DFT results

- Ta2WVC4 (#38): HSE06 calculated band gap 0.0 eV
- Ba4Pt2ZnCuSb4 (#44), -2% uniaxial strain parallel to [001]: HSE06 calculated band gap 0.0 eV
- MgLaCu2 (#225), +1.2% equibiaxial strain in (111): HSE12s calculated band gap 0.0 eV
- BaPO3 (#225): HSE12s calculated band gap 2.0 eV
- Bi3SbTe4S2 (#6): HSE06+D3(BJ) calculated band gap 0.4 eV
- MgLa2TiO6 (#148): HSE06 calculated band gap 5.0 eV
- K2TlInBr4 (#10): PBEsol calculated band gap 2.6 eV
- AgCoPd2As2 (#115): HISS calculated band gap 0.0 eV
- AlBr2I (P63/mmc): PBEsol calculated band gap 0.0 eV
- La2CuAsS5 (Ima2): GW (G0W0@PBE) calculated band gap 2.3 eV
- Bi3SbSe6 (#6): HSE06+D3(BJ) calculated band gap 0.7 eV
- In2Si2Te3S3 (#8): r2SCAN calculated band gap 1.1 eV